Formula	Symmetry	Theory	Result	experiment
tetragonal GdBiTe	P4/nmm	DFT (r2SCAN)	formation energy per atom -1.19 eV per atom	-
Ti4CN3	Pm-3m	DFT (r2SCAN)	net magnetization 0.00 Bohr magnetons per atom	-
orthorhombic Au2GeTe2Se	Imm2	r2SCAN+rVV10	net magnetization 0.00 Bohr magnetons per atom	-
SnSe2	I-42d	DFT (r2SCAN)	formation energy per atom -0.39 eV per atom	SnSe2 (P-3m1): formation enthalpy -124.7 kJ/mol (298 K)